Calculated properties

B3LYP-D4/C-PCM gives the first saddle point on the reaction path for Sc–O bond rupture by HF in water-solvated Sc(OH)2(H2O)-OSc(OH)2(H2O) (cluster model for Sc2O3) (3 further explicit waters, etchant at 1 mol/L, a path on which the metal first binds the new group; at this point: Sc-F forms) an abs(ν_imag) of 113 cm-1 and an angle between the incoming and leaving groups at the reaction center of 77 °.

ωB97X-D3(BJ) predicts that the transition state for the gas-phase protolysis reaction Ta(CH3)3Cl2 + HCl → Ta(CH3)2Cl3 + CH4 (S = 0 pathway) has an imaginary-mode wavenumber (magnitude) of 560 cm-1 and an overall charge on the first reactant's atoms by Hirshfeld (stockholder) partitioning of 0.05 e.

ωB97X-D3(BJ) predicts that the transition state of the gas-phase reaction HfCp2Cl2 + Si(NH2)4 → Hf(NH2)CpCl2 + Si(NH2)3(cyclo[CHCHCHCHCH]) (singlet path; second reactant: a molecular model of an amino group; surface modeled: silicon nitride) (remark: another of the model's groups binds in the highest saddle, which may lie too low) has an imaginary-mode wavenumber (magnitude) of 142 cm-1, a r_Hf–Si (extra reactant–reactant bond) of 2.95 angstrom, a Mayer bond order for the additional inter-reactant Hf-Si bond of 0.15, a r_Hf–N (extra reactant–reactant bond) of 2.32 angstrom, a Mayer bond order for the additional inter-reactant Hf-N bond of 0.56 and an overall charge on the first reactant's atoms by Hirshfeld (stockholder) partitioning of -0.20 e.

ωB97X-D3(BJ) predicts that the transition structure for PtH(CH2CHCH2)2(GeH3) formation from Pt(CH2CHCH2)2 and GeH4 by gas-phase oxidative addition (S = 0 pathway) has an imaginary-mode wavenumber (magnitude) of 69 cm-1 and an overall charge on the first reactant's atoms by Hirshfeld (stockholder) partitioning of 0.02 e.

B3LYP-D4/C-PCM gives the first saddle point on the reaction path for Mo–O bond rupture by HCl in water-solvated MoO2(OH)-OMoO2OH (cluster model for MoO3) (3 further explicit waters, etchant at 1 mol/L, its parts already together, a path on which the metal first binds the new group; at this point: Mo-Cl forms) an abs(ν_imag) of 137 cm-1.